| formula | space group | system | theory | V/N [Å^3/atom] |
|---|---|---|---|---|
| Ba2LiAuAs2 | P-6m2 | -2% biaxial strain in the (10-10) plane | HISS+SOC | 26.2 |
| Sc2Au2CuZnAl2 | P-4m2 | - | GAM | 17.1 |
| Ba2Ag2S2Se | C2/m | - | SevenNet-l3i5 (machine-learned potential) | 29.0 |
| InAl2B2N5 | Imm2 | - | HSE06 | 9.1 |
| Mo2NiRh | Cmmm | - | MS-PBEl | 13.7 |
| Ti4IrZn3 | P4/mmm | - | HSE06 | 15.1 |
| LuWO4 | P2/c | - | MACE-MPA-0 (machine-learned potential) | 12.2 |
| LiAg2La3O6 | C2/m | - | r²SCAN | 19.0 |